Si(100)-(2×1), with one H on each dimer atom, reaction RuCpEt(CO)2 → Ru(C5H5)Et(CO)* + CO (RuCpEt(CO)2 = dicarbonyl(cyclopentadienyl)(ethyl)ruthenium), 1.18 nm² cell, gas at 10 Pa / transition-state theory on rev-vdW-DF2//r2SCAN+rVV10 (remark: this method missed its lab check on sticking probabilities; a lower path may exist; with estimated vibrations) / common logarithm of the forward reaction rate coefficient (per second, from the adsorbed state) at 250 °C: -7.9